First-principles data

HgCu2GeTeS3 in No. 8 | HSE12 (remark: doubtful: it includes the strain energy of another functional's geometry) | enthalpy of mixing ΔH_mix from the I-42m end members Cu2HgGeS4 and Cu2HgGeTe4 28.91 meV per atom